DFT results

Calculations on substitutional Mo on the Ti site (Mo_{Ti}) in TiNbSi2As2 (space group P4mm, #99) (site fraction 1/4) with AM05 (remark: doubtful: it includes the strain energy of another functional's geometry) yield a substitution energy E_sub of 0.8 eV.
With MACE-MPA-0 (machine-learned potential), we obtain for W substituting for Nb in NbRu2Al (space group Fm-3m) (1 in 8) a substitution energy E_sub of 1.0 eV.
Calculations on Na substituting for Sr (6-fold site) in Sr3Ga2As4 (space group C2/c) (1 in 12) with PBEsol yield a substitution energy E_sub of 1.9 eV.
With HSE06, we obtain for substitutional Ag on the Pt site (Ag_{Pt}) in Y2Pt2Sn (space group P4/mbm, #127) (site fraction 1/12) a substitution energy E_sub of 1.8 eV.
Calculations on substitutional Fe on the Mo site (Fe_{Mo}) (next to 1 S, 2 Se and 3 Te) in Mo3S2SeTe3 (space group Cm, #8) (site fraction 1/15) with PET-OMat-S (machine-learned potential) (remark: doubtful: it includes the strain energy of another functional's geometry) yield a substitution energy E_sub of 1.7 eV.
Calculations on substitutional S on the Se site (S_{Se}) (site 2 of 4) in Li2ZnSnSe4 (space group Pc, #7) (site fraction 1/16) with SevenNet-l3i5 (machine-learned potential) yield a substitution energy E_sub of -0.2 eV.
Calculations on substitutional In on the Te site (In_{Te}) in hexagonal gallium(II) telluride (site fraction 1/16) with LDA (remark: doubtful: it includes the strain energy of another functional's geometry) yield a substitution energy E_sub of 2.1 eV.
Calculations on Cd substituting for Sc (site 3 of 4) in YSc4InN6 (space group P3m1) (1 in 12) with PBEsol yield a substitution energy E_sub of 6.1 eV.
Calculations on substitutional Ge on the In site (Ge_{In}) (site 1 of 5) in In5AlP4Sb2 (space group P1, #1) (site fraction 1/20) with SG4 (remark: doubtful: it includes the strain energy of another functional's geometry) yield a substitution energy E_sub of 0.4 eV.
With r²SCAN, we obtain for substitutional Mn on the W site (Mn_{W}) (site 1 of 2) in MgW4Ir5 (space group P4/mmm, #123) (site fraction 1/16) a substitution energy E_sub of 0.1 eV.
With AM05, we obtain for substitutional Sn on the Si site (Sn_{Si}) (5-fold site) in SrPdSi3 (space group I4mm, #107) (site fraction 1/27) (remark: doubtful: it includes the strain energy of another functional's geometry) a substitution energy E_sub of 0.4 eV.
Calculations on As substituting for Si (4-fold site) in Ca2Rh4AlSi3 (space group C222) (1 in 9) with PBEsol (remark: doubtful: it relaxed to a cell whose proportions differ from the given one's by over 8%) yield a substitution energy E_sub of 0.3 eV.